* amorphous Ga-Zn oxide (Ga:Zn = 5:1), Ga atom (bonded to 5 O; 3.08 Å from the defect) at interstitial H (charge -1; as H on metal; nearest metals Ga at 1.6 Å, Ga at 2.6 Å, Ga at 2.7 Å, Ga at 2.8 Å and Zn at 2.9 Å): HSE06 on r2SCAN geometries (remark: such values missed their lab check; a learned potential made the glass; usually not the lowest form at this charge; the sign means little, as η is near 1) ⁷¹Ga quadrupolar coupling constant C_Q -16.5 MHz
* amorphous In-Ga-O with In:Ga = 1:5, Ga atom (bonded to 5 O; to 4 O without the defect; 4.00 Å from the defect) at interstitial H (charge +1; as a hydroxyl; nearest metals Ga at 2.4 Å, Ga at 2.5 Å, Ga at 2.9 Å, In at 3.0 Å and Ga at 3.1 Å): LAK on r2SCAN geometries (remark: such values missed their lab check; a learned potential made the glass; includes a lasting rearrangement of the glass) ⁷¹Ga quadrupolar coupling constant C_Q -20.6 MHz
* amorphous Ga-Zn-O with Ga:Zn = 2:1, Ga atom (bonded to 5 O; 3.85 Å from the defect) at an O vacancy (charge 0; the missing O was bonded to 2 Ga and 1 Zn; nearest metals Ga at 1.4 Å, Ga at 1.5 Å, Zn at 2.1 Å, Zn at 3.1 Å and Ga at 3.1 Å): LAK on r2SCAN geometries (remark: such values missed their lab check; a learned potential made the glass) ⁷¹Ga quadrupolar coupling constant C_Q 14.5 MHz
* amorphous Ga-Zn-O with Ga:Zn = 1:1, Ga atom (with a share of the trapped electrons; neighbours O at 1.84 and 1.84 Å; H at 1.79 Å; nearest metal Ga at 2.31 Å; 1.44 Å from the defect) at an O vacancy holding one H (charge -1; as H on metal; the missing O was bonded to 2 Ga and 1 Zn; nearest metals Ga at 1.4 Å, Ga at 2.0 Å, Zn at 2.0 Å, Ga at 3.3 Å and Ga at 3.5 Å): LAK on r2SCAN geometries (remark: such values missed their lab check; a learned potential made the glass; metals trap two of the electrons; includes a lasting rearrangement of the glass; the sign means little, as η is near 1) ⁷¹Ga quadrupolar coupling constant C_Q 33.3 MHz, asymmetry parameter of the nuclear quadrupole interaction 1
* non-crystalline Ga2O3, Ga atom (bonded to 5 O; 2.62 Å from the defect) at interstitial H (charge +1; as a hydroxyl; nearest metals Ga at 2.5 Å, Ga at 2.5 Å, Ga at 2.6 Å, Ga at 2.8 Å and Ga at 2.8 Å): DFT (r2SCAN) (remark: such values missed their lab check; a learned potential made the glass) ⁷¹Ga quadrupolar coupling constant C_Q 20.7 MHz, asymmetry parameter of the nuclear quadrupole interaction 0.17
* amorphous In-Ga-O with In:Ga = 1:2, Ga atom (bonded to 4 O; 2.98 Å from the defect) at an O vacancy holding one H (charge +1; as H on metal; the missing O was bonded to 2 In and 1 Ga; nearest metals Ga at 1.9 Å, In at 2.7 Å, Ga at 3.0 Å, Ga at 3.2 Å and In at 3.2 Å): DFT (r2SCAN) (remark: such values missed their lab check; a learned potential made the glass) ⁷¹Ga quadrupolar coupling constant C_Q 23.8 MHz, asymmetry parameter of the nuclear quadrupole interaction 0.45
* amorphous In-Ga-Zn oxide (In:Ga:Zn = 2:3:1), Ga atom (bonded to 4 O at 1.82 to 1.93 Å), defect-free, quenched sample 3: DFT (r2SCAN) (remark: such values missed their lab check; a learned potential made the glass) ⁷¹Ga quadrupolar coupling constant C_Q 20.4 MHz, asymmetry parameter of the nuclear quadrupole interaction 0.32
* amorphous 3:2:1 indium-gallium-zinc oxide, Ga atom (bonded to 5 O at 1.91 to 2.01 Å), undefected host, quenched structure no. 5: HSE06 on r2SCAN geometries (remark: such values missed their lab check; a learned potential made the glass) ⁷¹Ga quadrupolar coupling constant C_Q 18.7 MHz